DFT (r2SCAN) predicts that Tl3Cr2VSe6 (C2/m) has a site moments (Cr) of 3.01 μB and a site moments (V) of 2.06 μB.